{"compound": "AlN", "system": "complex of carbon replacing nitrogen and germanium replacing aluminum (CN–GeAl), charge +1, Cs symmetry", "method": "PBEsol at r2SCAN's lattice", "length of the defect's C-Ge bond [Å]": 1.881}
{"compound": "beta-Ga2O3", "system": "complex of carbon replacing oxygen and germanium replacing gallium (CO–GeGa), charge -1, at a 4-fold site of O and a 4-fold site of Ga, Cs symmetry", "method": "PBEsol at r2SCAN's lattice", "length of the defect's C-Ge bond [Å]": 1.821}